DFT results

RbTlCo2Br8 (P-1) was studied in r2SCAN+U+rVV10 shifted to the HSE06 gap, where its calculated onset above band gap equals 0.01 eV, its onset of direct absorption at 10 per μm equals 1.84 eV, its direct absorption at 589 nm equals 16 per μm and its efficiency of an ideal solar cell 0.5 μm thick by direct absorption equals 27.7 %.

Within r2SCAN+rVV10, SnMgBa$_2$Se$_5$ (Cmc2$_1$) is found to have a mean Bader charge (Ba) of 1.45 e, a mean Bader charge (Mg) of 1.66 e, a mean Bader charge (Sn) of 1.25 e and a mean Bader charge (Se) of -1.16 e.

PtNi$_2$Ta (Cmcm) was studied in r2SCAN, where its field gradient Vzz (Ta) equals -12.3 ×10²¹ V/m², its field gradient's asymmetry (Ta) equals 0.26, its quadrupole coupling size (Ta) equals 945 MHz, its highest NQR line (Ta) equals 201 MHz, its field gradient Vzz (Ni) equals -3.76 ×10²¹ V/m² and its field gradient's asymmetry (Ni) equals 0.74.

Rh4Pt2Sn2B (I4/mmm) was studied in r2SCAN, where its interband ε2 (3 eV) equals 15 and its interband ε2 (5 eV) equals 9.0.

Zr3Ir4 (R-3) was studied in r2SCAN, where its absorption of a small sphere in water (400 to 700 nm) equals 11 μm²/μm³ and its absorption of a small sphere in water (700 to 1350 nm) equals 4.1 μm²/μm³.

ReK$_5$O$_6$ (C2/m) was studied in r2SCAN, where its mean electron effective mass equals 2.10 m_e.

WSc$_2$O$_6$ (P4$_2$/mnm) was studied in r2SCAN, where its bulk modulus equals 201 GPa.

TiFe$_2$Li$_3$O$_6$ (P-1) was studied in r2SCAN+U, where its electron mass (at 2° from a) equals 3.3 m_e and its electron mass (at 4° from the normal to the ac plane) equals 13 m_e.

Within r2SCAN, AgYSr$_2$S$_4$ (P2/m) is found to have a field gradient Vzz (Ag) of 3.58 ×10²¹ V/m², a field gradient's asymmetry (Ag) of 0.01, a field gradient Vzz (Y) of -3.86 ×10²¹ V/m² and a field gradient's asymmetry (Y) of 0.61.

Within r2SCAN+rVV10, SnTiTe$_2$ (R-3m) is found to have a states at the Fermi level per eV per atom of its element (Ti 3d) of 1.34, a states at the Fermi level per eV per atom of its element (Sn 5s) of 0.063, a states at the Fermi level per eV per atom of its element (Sn 5p) of 0.49, a states at the Fermi level per eV per atom of its element (Te 5s) of 0.009 and a states at the Fermi level per eV per atom of its element (Te 5p) of 0.16.

Within r2SCAN+U, FeRb$_3$O$_3$ (C2/m) is found to have a net magnetic moment of 0.00 μB/atom.

Within r2SCAN, Pt$_3$Pd$_4$Cr (Immm) is found to have a mean Bader charge (Cr) of 1.17 e, a mean Bader charge (Pd) of -0.01 e and a mean Bader charge (Pt) of -0.38 e.

TlSn(SO4)2 (R-3) was studied in r2SCAN, where its sizes of spin moments (with spin-orbit coupling, Sn) equals 0.23 μB.

Pd$_2$Ba$_3$Sb$_3$ (Cmcm) was studied in r2SCAN+rVV10, where its electrons per atom (filled shells, Sb 5p) equals 4.2 and its band centre from the Fermi level (filled shells, Sb 5p) equals -2.08 eV.

Within r2SCAN, TiPdPt14 (P4/mmm) is found to have a formation energy of -0.26 eV/atom.

C14 Mg$_2$Er was studied in r2SCAN, where its states at the Fermi level equals 0.84 per eV per atom.

Hf2In (I4/mmm) was studied in r2SCAN, where its states at Fermi level with spin-orbit coupling equals 0.91 per eV per atom.

Within r2SCAN, VZr$_2$N$_2$ (C2/m) is found to have an electrons per atom (filled shells, Zr 4d) of 2.6, a band centre from the Fermi level (filled shells, Zr 4d) of -3.16 eV, an electrons per atom (filled shells, V 3d) of 3.7, a band centre from the Fermi level (filled shells, V 3d) of -2.10 eV, an electrons per atom (filled shells, N 2p) of 4.1 and a band centre from the Fermi level (filled shells, N 2p) of -5.35 eV.

Mn2ErGe2 (I4/mmm) was studied in r2SCAN, where its elastic constant (C11) equals 153 GPa, its elastic constant (C12) equals 53.6 GPa, its elastic constant (C13) equals 52.1 GPa, its elastic constant (C33) equals 162 GPa, its elastic constant (C44) equals 47.2 GPa and its elastic constant (C66) equals 48.5 GPa.

Within r2SCAN, Au$_3$Mg$_4$As (R-3m) is found to have an interband ε2 (0.5 eV) of 83, an interband ε2 (0.75 eV) of 65, an interband ε2 (1 eV) of 56, an interband ε2 (1.25 eV) of 44, an interband ε2 (1.5 eV) of 27 and an interband ε2 (2 eV) of 13.

Within r2SCAN, Sr3HgPtO6 (R-3c) is found to have a mean electron effective mass of 0.50 m_e.

U$_2$ScK$_3$Se$_6$ (C2/m) was studied in r2SCAN+rVV10, where its mean electron effective mass equals 0.33 m_e.

Within r2SCAN, Pd$_6$YP$_4$ (P-6m2) is found to have an interband ε2 (3 eV) of 11 and an interband ε2 (5 eV) of 8.1.

IrYF$_7$ (P2$_1$/c) was studied in HSE06, where its calculated band gap equals 2.26 eV.